When interstitial H in amorphous In-Sn-Zn oxide (In:Sn:Zn = 1:1:1) (charge -1, with H bonded to Sn at 1.84 Å, In at 2.28 Å, and 2.45 Å from the nearest O) is calculated with r²SCAN (remark: a learned potential made the glass; this method's wavenumbers just missed their lab check), the top harmonic frequency among the H vibrations is 1405 cm^-1 and the Bader charge of H is -0.42 e.